{"compound": "trigonal Ba3SrNb2O9", "space_group": "P-3m1", "system": "[0001], [11-20] shear strain component = +4.5%", "method": "GGA-PBEsol", "strain energy Es [meV/atom]": 5.253, "shearing stress (τ) [GPa]": 2.438}
{"compound": "tetragonal HfO2 (hafnia)", "space_group": "P42/nmc", "system": "uniaxially strained by -1.6% along [110]", "method": "GGA-PBEsol", "strain energy Es [meV/atom]": 4.269, "longitudinal stress in uniaxial tension (+) or compression (−) [GPa]": -7.617}